Simulation summary

Crystal, Space group, Theory, Result
GaNi2O4, Fd-3m, r2SCAN+U, root-mean-square displacement of Ni along one axis at 298 K 0.063 angstrom; root-mean-square displacement of Ga along one axis at 298 K 0.067 angstrom; root-mean-square displacement of O along one axis at 298 K 0.081 angstrom
Ag2La, Imma, r2SCAN meta-GGA, root-mean-square displacement of La along one axis at 298 K 0.120 angstrom; root-mean-square displacement of Ag along one axis at 298 K 0.124 angstrom
BCo2Fe, Pnma, r2SCAN meta-GGA, root-mean-square displacement of Fe along one axis at 298 K 0.068 angstrom; root-mean-square displacement of Co along one axis at 298 K 0.062 angstrom; root-mean-square displacement of B along one axis at 298 K 0.075 angstrom
AlB2-type BaGa2, P6/mmm, r2SCAN meta-GGA, root-mean-square displacement of Ba along one axis at 298 K 0.113 angstrom; root-mean-square displacement of Ga along one axis at 298 K 0.108 angstrom
SrNiCoF6, P-31c, r2SCAN+U, root-mean-square displacement of Sr along one axis at 298 K 0.095 angstrom; root-mean-square displacement of Ni along one axis at 298 K 0.092 angstrom; root-mean-square displacement of Co along one axis at 298 K 0.095 angstrom; root-mean-square displacement of F along one axis at 298 K 0.126 angstrom
Ca2O6RuSb, P21/c, r2SCAN meta-GGA, root-mean-square displacement of Ca along one axis at 298 K 0.079 angstrom; root-mean-square displacement of Ru along one axis at 298 K 0.053 angstrom; root-mean-square displacement of Sb along one axis at 298 K 0.054 angstrom; root-mean-square displacement of O along one axis at 298 K 0.080 angstrom
As3BiGa4, Amm2, r2SCAN+rVV10, root-mean-square displacement of Ga along one axis at 298 K 0.103 angstrom; root-mean-square displacement of Bi along one axis at 298 K 0.103 angstrom; root-mean-square displacement of As along one axis at 298 K 0.092 angstrom
Sc2Te3 (scandium(III) telluride), R-3, r2SCAN+rVV10, root-mean-square displacement of Sc along one axis at 298 K 0.100 angstrom; root-mean-square displacement of Te along one axis at 298 K 0.098 angstrom